DFT results

Compound, Symmetry, Functional, Remark, Result
monoclinic Sr2CrNbO6, "C2/m, #12", PET-OMat-S+D3(BJ) (machine-learned potential), not the ground state; without LO-TO splitting, highest zone-center phonon frequency 814 cm-1
rhombohedral W2Co3Cu, "R-3m, #166", r2SCAN, "doubtful: the cells may be in different spin or electronic states, so their differences needn't come from the stated change", volume 12.4 Å³/atom